Compound	Case	Method	Remark	Result
hydroxyl-covered (0001) face of alpha-Al2O3 bearing 15.3 bridged OH groups per square nanometre	C atom (in C12H30HfN3; bonded to 2 H, N and C; one of 6 alike) of the adsorbed product of the step O-H* + Hf(NEt2)4 → O-Hf(NEt2)3* + HNEt2, coverage 0.73 per nm²	r2SCAN ΔSCF on r2SCAN+rVV10 geometries	its lab check passed, but had no case like this; the product may have lower forms	C 1s binding energy (referenced to the vacuum level of the adsorbate-free surface, calibrated to one measured line) 289.17 eV
dried amorphous SiO2, with strained, exposed Si and 1.4 free OH per nm²	C atom (bonded to 2 C and S) of intact adsorbed PhSH, coverage 0.69 per nm²	HSE06 ΔSCF on r2SCAN+rVV10 geometries	its lab check passed, but had no case like this; one small patch, and a learned potential made the glass; the surface is metastable, as it has a lower form	C 1s binding energy (referenced to the vacuum level of the adsorbate-free surface, calibrated to one measured line) 291.81 eV
gaseous 1-dimethylamino-2-propanol (Hdmap)	C atom (bonded to H, O and 2 C), isolated molecule	HSE06 ΔSCF on r2SCAN+rVV10 geometries	-	C 1s core-electron binding energy (CEBE) relative to vacuum after calibration to a single measured line 291.92 eV; C 1s CLS relative to C coordinated to 4 H in an isolated CH4 molecule 1.08 eV
Mo(110), with half a layer of O in threefold hollows (2×1)	C atom (bonded to O and 2 C, and to Mo of the surface) of intact adsorbed hexafluoroacetylacetone (enol), coverage 0.89 per nm²	r2SCAN ΔSCF on r2SCAN+rVV10 geometries	its lab check passed, but had no case like this; at best metastable, as a reacted form is lower	binding energy E_b of the carbon 1s level with respect to the Fermi energy after calibration to one experimental line 285.74 eV